DFT results

monoclinic lanthanum borate, temperature: 1300, phases: crystal by r²SCAN → AIMD crystal volume at 1300 K 13.72 Å³/atom
BaLa9As8SeS [Pmmm], temperature: 1300, phases: crystal by r²SCAN+rVV10 → AIMD crystal volume at 1300 K 30.81 Å³/atom